First-principles data

1. B6N5P in Cm, -2% equibiaxial strain in (010): GGA-PBEsol volume per atom 7 Å3/atom
2. α-cristobalite SiO2 in P41212: MACE-MPA-0+D3(BJ) (machine-learned potential) lowest optical-branch frequency at the BZ center (negative for an imaginary mode) 61.38 cm⁻¹
3. ruthenium vanadium oxide (RuVO4) in Cmmm, -1% equibiaxial strain in (001): DFT-LDA density of states within about 0.2 eV of the Fermi energy 0.607 states/eV per atom
4. CSi5 in Amm2: GGA-PBEsol theoretical energy band gap 0.0 eV